Simulation summary

Q: What does HSE06 on r2SCAN+rVV10 geometries give for a free-standing (011) film of 8 cation layers cut from polar orthorhombic (Pca21) HfO2 (polar axis c, with 1 × (O replaced by NH) on each face per 37 Å² cell) (remark: this method missed its lab check; it may have no barrier to the lower form; sensitive to the arrangement of H; only metastable; the k-mesh can miss a band edge)?
A: The ionisation energy (from the bulk band edge, polarization's positive face) is 6.19 eV and the ionisation energy (from the bulk band edge, polarization's negative face) is 7.56 eV.

Q: What does one-shot HSE06 on r2SCAN+rVV10 orbitals and geometries give for a slab model of the monoclinic Hf<sub>0.5</sub>Zr<sub>0.5</sub>O<sub>2</sub> (-111) surface (P21/c, free-standing, 8 cation layers) (4 H<sub>2</sub>O adsorbed on each side of the slab per 44 Å² cell, alternating Hf and Zr cation planes) (remark: not checked against measurements; some molecules are loosely bound and turn easily; sensitive to the arrangement of H; the k-mesh can miss a band edge)?
A: The ionisation energy (face with the higher vacuum level) is 6.32 eV, the ionisation energy (face with the lower vacuum level) is 6.27 eV, the electron affinity (face with the higher vacuum level) is 0.83 eV, the electron affinity (face with the lower vacuum level) is 0.78 eV and the computed band gap (counting any surface states) is 5.49 eV.

Task: estimate the r2SCAN+rVV10 result for a slab model of the monoclinic ZrO<sub>2</sub> (110) surface (P21/c, free-standing, 8 cation layers) (replacement of 3 O by 2 N at an areal density of 1 per 39 Å² on each face) (remark: not checked against measurements; the k-mesh can miss a band edge).
Answer: ionisation energy (mean of both faces) 5.12 eV, electron affinity (mean of both faces) 1.88 eV and computed band gap (counting any surface states) 3.25 eV